## Y3Zr3IrTe2 [P-62m]
r2SCAN results
average Bader volume of Y: 17.6 Å³
average Bader volume of Zr: 21.0 Å³
average Bader volume of Ir: 32.9 Å³
average Bader volume of Te: 35.8 Å³

## Hf4FeCo [I422, #97]
r2SCAN results
Vzz(Co): -3.52 ×10²¹ V/m²
ηQ(Co): 0.08
magnitude of e²qQ/h at the Co site: 35.7 MHz
max. NQR freq. (Co): 7.64 MHz

## Zr2Ta4Ga3C3 [C2/c]
r2SCAN results
ρλ product along the least favorable axis: 43.1 ×10⁻¹⁶ Ω m²

## MoFeNi [C2/m, #12]
r2SCAN results
elastic constant C44: 66.8 GPa
elastic constant C55: 55.5 GPa
elastic constant C66: 69.1 GPa
elastic constant C15: 38.9 GPa
elastic constant C25: -28.1 GPa
elastic constant C35: 0.5 GPa

## Cs2Be3S4 [Ibam, #72]
r²SCAN shifted to the HSE06 gap results
refractive index for 589 nm light polarised parallel to the a-axis: 2.13
refractive index along the b axis at 589 nm: 2.13
real part of the refractive index for E ∥ c at 589 nm: 2.10

## K2CaZnP2 [Ibam, #72]
r²SCAN+rVV10 shifted to the HSE06 gap results
refractive index for 589 nm light polarised parallel to the a-axis: 3.00
refractive index along the b axis at 589 nm: 2.78
real part of the refractive index for E ∥ c at 589 nm: 3.01

## Li2PbPaCl8 [P-1, #2]
r²SCAN+rVV10 shifted to the HSE06 gap results
principal refractive index at 589 nm (32° from b): 1.72
refractive index for 589 nm light polarised at an angle of 48° to the a-axis: 1.79
principal refractive index at 589 nm (axis inclined 37° to c): 1.80

## BaPdAg2 [Cmcm, #63]
r2SCAN results
Vzz(Ba): 8.67 ×10²¹ V/m²
ηQ(Ba): 0.80
magnitude of e²qQ/h at the Ba site: 49.5 MHz
max. NQR freq. (Ba): 27.2 MHz
Vzz(Pd): 10.4 ×10²¹ V/m²
ηQ(Pd): 0.15

## La3Ir2Si2 [Cmcm]
r2SCAN results
elastic constant C11: 183 GPa
elastic constant C12: 69.7 GPa
elastic constant C13: 80.9 GPa
elastic constant C22: 142 GPa
elastic constant C23: 64.7 GPa
elastic constant C33: 132 GPa

## LiEuErS3 [C2/m, #12]
r2SCAN results
ΔHf: -2.24 eV/atom

## YAuGa [Imm2]
r2SCAN results
remark: metallic, and in good metals electrons carry most of the heat
B/G: 1.83
longitudinal sound velocity: 4.25 km s⁻¹
shear wave velocity: 2.39 km s⁻¹
average sound speed v_avg: 2.66 km s⁻¹
characteristic Debye temperature Θ: 289 K
theoretical minimum κL: 0.67 W/(m K)

## Cs2SnSe2S [C2/m]
r²SCAN+rVV10 shifted to the HSE06 gap results
energy at which direct absorption first reaches 1 per micrometre: 3.20 eV
calculated absorption threshold measured from the band-gap energy: 0.20 eV
energy at which direct absorption first reaches 10 per micrometre: 3.54 eV
optical absorption coefficient for vertical transitions at a wavelength of 589 nm: 0.00 per μm
photovoltaic efficiency limit of a 0.5 μm film from direct optical transitions: 2.7 %